First-principles data

Ti8In in I4/mmm | PBEsol | electronic DOS in a window of about ±0.2 eV centered on the Fermi energy 1.219 states/eV per atom
ordered GeTe0.5Se0.5 in P2/m, #10 | PET-OMAD-S (machine-learned potential) (remark: doubtful: it includes the strain energy of another functional's geometry) | enthalpy of mixing ΔH_mix from the R-3m end members GeTe and GeSe 6.535 meV/atom
Be2GeSiP4 in I-4, #82 | MACE-MPA-0+D3(BJ) (machine-learned potential) | bulk modulus K 99 GPa
CoSn2 (cobalt distannide) in I4/mcm, #140 | HSE06 | electronic DOS in a window of about ±0.4 eV centered on the Fermi energy 0.318 states/eV per atom
Sc3Cu in Immm, #71, neutral Cu self-interstitial (Cu_i), 36-atom cell | HSE06 | electronic DOS in a window of about ±0.4 eV centered on the Fermi energy 0.766 states/eV per atom
Al7P5As2 in R3m, Ge substituting for As (site 1 of 2), 1 in 8 | optB88-vdW (remark: doubtful: it includes the strain energy of another functional's geometry) | substitution energy E_sub 1.7 eV
Cu7GaAl4 in P-1, neutral Cu vacancy (next to 5 Al, 6 Cu and 1 Ga), 24-atom cell | PBEsol | electronic DOS in a window of about ±0.4 eV centered on the Fermi energy 0.238 states/eV per atom
Y4SnPTe2 in P2/m, #10, neutral Te vacancy (V_Te) (site 1 of 2), 32-atom cell, from the pure elements | r2SCAN | ΔE_f 4.3 eV
BaLaNO in Pca2_1, #29, (010) surface, 8.6 Å film | r2SCAN | conduction band minimum below the vacuum level 0.8 eV
V4MoWNi2 in Cmmm, #65 | r2SCAN+rVV10 | electronic DOS in a window of about ±0.4 eV centered on the Fermi energy 1.146 states/eV per atom | enthalpy of mixing ΔH_mix from the P4/mmm end members V2MoNi and V2WNi 0.402 meV/atom
La2PtCuGe4 in C2, #5, substitutional K impurity at the La site (K_La) (next to 4 Cu, 10 Ge and 1 Pt), 1 in 8 | r2SCAN+SOC (remark: doubtful: it includes the strain energy of another functional's geometry) | substitution energy E_sub 2.7 eV
Zn2CdTe3 in Cmc2_1, #36, (100) surface, 19.7 Å film | HISS | conduction band minimum below the vacuum level 3.4 eV
LaPtRhGe2 in P4/nmm, #129, (100) surface, 8.5 Å film | WC (remark: doubtful: it includes the strain energy of another functional's geometry) | E_surf 1.4 J m-2
W2AgCuAl8 in P312, neutral W vacancy (next to 3 Ag and 9 Al), 36-atom cell | PBEsol | electronic DOS in a window of about ±0.4 eV centered on the Fermi energy 0.453 states/eV per atom
Au5Zn4Al in P4/mmm, #123 | PET-MAD-S 1.6 (machine-learned potential) (remark: doubtful: it relaxed to a cell whose proportions differ from the given one's by over 8%) | polycrystalline shear modulus in the Voigt-Reuss-Hill approximation 14.50 GPa | Hill-averaged Young's modulus 41.66 GPa | elastic constant C11 116.3 GPa | elastic constant C12 112.1 GPa | elastic constant C13 107.9 GPa | elastic constant C33 108.0 GPa
Y3AuAl3Si2 in P31m, #157, neutral Au vacancy (V_Au), 54-atom cell, from the pure elements | PBEsol | ΔE_f 1.5 eV
Sr5AgO6 in C2/m, #12 | MACE-MPA-0 (machine-learned potential) | frequency of the lowest Γ-point optical mode (negative values denote imaginary frequencies) 57.43 cm^-1
InGa4Te7 in Pmn2_1, #31, neutral antisite Ga on the Te sublattice (Ga_Te) (site 4 of 4), 24-atom cell, from the pure elements | r2SCAN | ΔE_f 1.0 eV
Al3B5N5P3 in Cm, sheet, 2 layers | r2SCAN+D3(BJ) (remark: doubtful: the cell may not be fully relaxed) | conduction band minimum below the vacuum level 4.1 eV
La2Au6Al in P-3m1, neutral H interstitial, 27-atom cell, from the pure elements | r2SCAN+D3(BJ)-ATM | ΔE_f 1.3 eV
MgTiIrGa in F-43m, #216 | GAM | birefringence (n_e − n_o) 0.000
SbSe2 in C2/m, sheet, 2 layers | HSE06+D3 | calculated min. direct gap 1.968 eV
TiNb3Co7Cu in R3m, #160, substitutional Li impurity at the Cu site (Li_Cu), 1 in 4 | optPBE-vdW (remark: doubtful: it includes the strain energy of another functional's geometry) | substitution energy E_sub 0.4 eV
Ge6TeSe5 in Cm, #8, (010) surface, 17.8 Å film | PBEsol | conduction band minimum below the vacuum level 4.2 eV